diopside (calcium magnesium disilicate) (space group C2/c, No. 15), (001)-plane biaxial strain: +2%, cell clamped out of plane | DFT (r2SCAN) | electron band mass 0.45 m₀